Calculated properties

LAK ΔSCF on r2SCAN geometries gives the nearest metal to an H on metal at interstitial H (charge -1) in non-crystalline In-Zn oxide of metal composition In:Zn = 2:1 (remark: not checked against measurements; a learned potential made the glass; most sites probably have a lower form) a 1σ of the Zn 2p CLS (N = 4 sites with Zn as that atom) of 0.23 eV.
r2SCAN ΔSCF predicts that a metal with a share of the trapped electrons at interstitial H (charge -1; with two electrons trapped on metals) in a-In–Ga–Zn–O with cation ratio In:Ga:Zn = 5:1:3 (remark: not checked against measurements; a learned potential made the glass; most sites may ionize in a larger cell; most sites include a lasting rearrangement of the glass; most sites are probably less stable than at charge +1) has a 1σ of the Zn 2p CLS (N = 5 sites with Zn as that atom) of 0.10 eV.
HSE06 ΔSCF on r2SCAN geometries predicts that the metal atom (of those within 4 Å) whose 1s level changes most at an O vacancy (charge +2) in amorphous In-Zn oxide (In:Zn = 1:2) (remark: not checked against measurements; a learned potential made the glass; some sites include a lasting rearrangement of the glass) has a 1σ of the Zn 2p CLS (N = 4 sites with Zn as that atom) of 0.25 eV.
r2SCAN ΔSCF predicts that a metal with a share of the trapped electrons at interstitial H (charge -1; with two electrons trapped on metals) in amorphous Ga-Zn oxide (Ga:Zn = 1:5) (remark: not checked against measurements; a learned potential made the glass; some sites may ionize in a larger cell; most sites include a lasting rearrangement of the glass; most sites are probably less stable than at charge +1) has a 1σ of the Zn 2p CLS (N = 12 sites with Zn as that atom) of 0.31 eV.
r2SCAN ΔSCF gives the nearest metal to an H on metal at interstitial H (charge -1) in a-In–Ga–Zn–O with cation ratio In:Ga:Zn = 2:1:3 (remark: not checked against measurements; a learned potential made the glass; some sites aren't minima in HSE06; most sites probably have a lower form) a 1σ of the Zn 2p CLS (N = 4 sites with Zn as that atom) of 0.45 eV.
HSE06 ΔSCF on r2SCAN geometries predicts that the nearest metal to an H on metal at an O vacancy holding one H (charge -1; with two electrons trapped on metals) in low-density a-InGaZnO4 (ρ = 5.24 g/cm³) (remark: not checked against measurements; a learned potential made the glass; some sites may ionize in a larger cell; most sites are probably less stable than at charge +1) has a 1σ of the Zn 2p CLS (N = 8 sites with Zn as that atom) of 0.38 eV.
r2SCAN ΔSCF gives the metal atom (of those within 4 Å) whose 1s level changes most at interstitial H (charge +1) in non-crystalline In-Zn oxide of metal composition In:Zn = 1:1 (remark: not checked against measurements; a learned potential made the glass; some sites aren't minima in HSE06; some sites include a lasting rearrangement of the glass) a 1σ of the Zn 2p CLS (N = 7 sites with Zn as that atom) of 0.30 eV.
HSE06 ΔSCF on r2SCAN geometries gives the nearest metal to an H on metal at an O vacancy holding two H (charge +2) in amorphous In-Ga-Zn oxide (In:Ga:Zn = 1:1:2) (remark: not checked against measurements; a learned potential made the glass; some sites include a lasting rearrangement of the glass) a 1σ of the Zn 2p CLS (N = 4 sites with Zn as that atom) of 0.27 eV.
HSE06 ΔSCF on r2SCAN geometries predicts that the metal atom (of those within 4 Å) whose 1s level changes most at an O vacancy (charge +2) in amorphous Ga-Zn oxide (Ga:Zn = 1:1) (remark: not checked against measurements; a learned potential made the glass; some sites include a lasting rearrangement of the glass) has a 1σ of the Zn 2p CLS (N = 6 sites with Zn as that atom) of 0.48 eV.
HSE06 ΔSCF on r2SCAN geometries gives the metal atom (of those within 4 Å) whose 1s level changes most at interstitial H (charge +1) in amorphous In-Ga-Zn oxide (In:Ga:Zn = 2:1:2) (remark: not checked against measurements; a learned potential made the glass; some sites aren't minima in HSE06; some sites include a lasting rearrangement of the glass) a 1σ of the Zn 2p CLS (N = 7 sites with Zn as that atom) of 0.24 eV.
HSE06 ΔSCF on r2SCAN geometries predicts that the metal atom (of those within 4 Å) whose 1s level changes most at an O vacancy (charge +2) in a-In–Ga–Zn–O with cation ratio In:Ga:Zn = 2:1:1 (remark: not checked against measurements; a learned potential made the glass; some sites aren't minima in HSE06; most sites include a lasting rearrangement of the glass) has a 1σ of the Zn 2p CLS (N = 9 sites with Zn as that atom) of 0.17 eV.
r2SCAN ΔSCF gives the metal atom (of those within 4 Å) whose 1s level changes most at interstitial H (charge +1) in a-In–Ga–Zn–O with cation ratio In:Ga:Zn = 3:1:2 (remark: not checked against measurements; a learned potential made the glass; some sites include a lasting rearrangement of the glass) a 1σ of the Zn 2p CLS (N = 6 sites with Zn as that atom) of 0.42 eV.
r2SCAN ΔSCF predicts that the metal atom (of those within 4 Å) whose 1s level changes most at interstitial H (charge +1) in non-crystalline In-Zn oxide of metal composition In:Zn = 1:5 (remark: not checked against measurements; a learned potential made the glass; most sites include a lasting rearrangement of the glass) has a 1σ of the Zn 2p CLS (N = 7 sites with Zn as that atom) of 0.23 eV.
LAK ΔSCF on r2SCAN geometries predicts that the metal atom (of those within 4 Å) whose 1s level changes most at interstitial H (charge +1) in non-crystalline In-Zn oxide of metal composition In:Zn = 1:3 (remark: not checked against measurements; a learned potential made the glass; some sites include a lasting rearrangement of the glass) has a 1σ of the Zn 2p CLS (N = 15 sites with Zn as that atom) of 0.34 eV.
LAK ΔSCF on r2SCAN geometries predicts that the metal atom (of those within 4 Å) whose 1s level changes most at an O vacancy (charge +2) in a-In–Ga–Zn–O with cation ratio In:Ga:Zn = 5:1:6 (remark: not checked against measurements; a learned potential made the glass; some sites include a lasting rearrangement of the glass) has a 1σ of the Zn 2p CLS (N = 8 sites with Zn as that atom) of 0.40 eV.